Relaxed structures from a DFT study of CHC(O)CHCO adsorbed on Rh(100)

They can include metastable forms and reference structures, such as a clean host or a free molecule. Learned potentials proposed many of the starting structures, and made any amorphous part.

A slab (C4H2O2Rh80), relaxed in rev-vdW-DF2 with the first 48 atoms held:
88
Lattice="10.7803 0 0 0 10.7803 0 0 0 25" pbc="T T F"
Rh 0 0 6
Rh 2.695 0 6
Rh 5.39 0 6
Rh 8.085 0 6
Rh 0 2.695 6
Rh 2.695 2.695 6
Rh 5.39 2.695 6
Rh 8.085 2.695 6
Rh 0 5.39 6
Rh 2.695 5.39 6
Rh 5.39 5.39 6
Rh 8.085 5.39 6
Rh 0 8.085 6
Rh 2.695 8.085 6
Rh 5.39 8.085 6
Rh 8.085 8.085 6
Rh 1.347 1.347 7.906
Rh 4.043 1.347 7.906
Rh 6.738 1.347 7.906
Rh 9.433 1.347 7.906
Rh 1.347 4.043 7.906
Rh 4.043 4.043 7.906
Rh 6.738 4.043 7.906
Rh 9.433 4.043 7.906
Rh 1.347 6.738 7.906
Rh 4.043 6.738 7.906
Rh 6.738 6.738 7.906
Rh 9.433 6.738 7.906
Rh 1.347 9.433 7.906
Rh 4.043 9.433 7.906
Rh 6.738 9.433 7.906
Rh 9.433 9.433 7.906
Rh 0 0 9.811
Rh 2.695 0 9.811
Rh 5.39 0 9.811
Rh 8.085 0 9.811
Rh 0 2.695 9.811
Rh 2.695 2.695 9.811
Rh 5.39 2.695 9.811
Rh 8.085 2.695 9.811
Rh 0 5.39 9.811
Rh 2.695 5.39 9.811
Rh 5.39 5.39 9.811
Rh 8.085 5.39 9.811
Rh 0 8.085 9.811
Rh 2.695 8.085 9.811
Rh 5.39 8.085 9.811
Rh 8.085 8.085 9.811
Rh 4.023 1.326 11.747
Rh 6.734 1.344 11.719
Rh 9.445 1.336 11.741
Rh 1.35 1.363 11.737
Rh 4.054 4.029 11.707
Rh 6.741 4.038 11.716
Rh 1.337 4.061 11.745
Rh 9.441 4.057 11.741
Rh 1.343 6.745 11.732
Rh 4.04 6.744 11.725
Rh 6.734 6.739 11.727
Rh 9.441 6.732 11.747
Rh 1.356 9.443 11.731
Rh 4.03 9.424 11.734
Rh 6.729 9.431 11.724
Rh 9.436 9.424 11.725
Rh 8.065 -0.001 13.546
Rh 2.706 2.731 13.547
Rh 5.39 2.699 13.548
Rh 8.076 2.693 13.549
Rh 10.775 2.697 13.546
Rh 5.392 5.38 13.535
Rh 8.061 8.087 13.545
Rh 2.754 0.031 13.62
Rh 10.721 0.04 13.601
Rh 2.708 5.398 13.578
Rh 8.054 5.382 13.55
Rh 5.385 8.084 13.554
Rh 10.705 8.116 13.636
Rh 5.404 10.778 13.551
Rh 10.734 5.35 13.682
Rh 2.724 8.114 13.806
C 1.346 8.962 15.032
C 2.33 6.573 15.126
O 1.347 10.278 15.174
C 0.899 6.678 15.539
C 0.459 8.056 15.715
O 0.177 5.635 15.774
H 3.041 6.463 15.966
H 10.442 8.349 16.403

A slab (C4H2O2Rh80), relaxed in rev-vdW-DF2 with the first 48 atoms held:
88
Lattice="10.7803 0 0 0 10.7803 0 0 0 25" pbc="T T F"
Rh 0 0 6
Rh 2.695 0 6
Rh 5.39 0 6
Rh 8.085 0 6
Rh 0 2.695 6
Rh 2.695 2.695 6
Rh 5.39 2.695 6
Rh 8.085 2.695 6
Rh 0 5.39 6
Rh 2.695 5.39 6
Rh 5.39 5.39 6
Rh 8.085 5.39 6
Rh 0 8.085 6
Rh 2.695 8.085 6
Rh 5.39 8.085 6
Rh 8.085 8.085 6
Rh 1.347 1.347 7.906
Rh 4.043 1.347 7.906
Rh 6.738 1.347 7.906
Rh 9.433 1.347 7.906
Rh 1.347 4.043 7.906
Rh 4.043 4.043 7.906
Rh 6.738 4.043 7.906
Rh 9.433 4.043 7.906
Rh 1.347 6.738 7.906
Rh 4.043 6.738 7.906
Rh 6.738 6.738 7.906
Rh 9.433 6.738 7.906
Rh 1.347 9.433 7.906
Rh 4.043 9.433 7.906
Rh 6.738 9.433 7.906
Rh 9.433 9.433 7.906
Rh 0 0 9.811
Rh 2.695 0 9.811
Rh 5.39 0 9.811
Rh 8.085 0 9.811
Rh 0 2.695 9.811
Rh 2.695 2.695 9.811
Rh 5.39 2.695 9.811
Rh 8.085 2.695 9.811
Rh 0 5.39 9.811
Rh 2.695 5.39 9.811
Rh 5.39 5.39 9.811
Rh 8.085 5.39 9.811
Rh 0 8.085 9.811
Rh 2.695 8.085 9.811
Rh 5.39 8.085 9.811
Rh 8.085 8.085 9.811
Rh 4.029 1.337 11.742
Rh 6.737 1.348 11.724
Rh 9.447 1.328 11.747
Rh 1.348 1.36 11.734
Rh 4.04 4.048 11.734
Rh 6.736 4.048 11.732
Rh 9.431 4.042 11.73
Rh 1.349 4.051 11.737
Rh 1.351 6.742 11.733
Rh 4.046 6.733 11.723
Rh 6.734 6.733 11.74
Rh 9.431 6.741 11.729
Rh 1.345 9.443 11.73
Rh 4.052 9.433 11.714
Rh 6.74 9.428 11.731
Rh 9.431 9.424 11.733
Rh 5.401 0.003 13.548
Rh 2.708 2.71 13.547
Rh 10.772 2.698 13.544
Rh 2.752 0.032 13.611
Rh 8.075 0 13.552
Rh 10.74 0.016 13.614
Rh 5.39 2.7 13.553
Rh 8.084 2.695 13.552
Rh 0.001 5.381 13.63
Rh 5.37 5.389 13.558
Rh 8.091 5.384 13.554
Rh 2.718 8.127 13.611
Rh 5.378 8.083 13.552
Rh 8.066 8.08 13.554
Rh 2.677 5.434 13.655
Rh 10.7 8.059 13.655
C 1.434 8.817 14.962
O 1.399 10.151 15.115
C 1.334 5.506 15.185
C 0.566 7.968 15.718
H 1.469 4.564 15.75
C 0.908 6.571 16.137
H 10.681 8.465 16.435
O 0.723 6.263 17.312
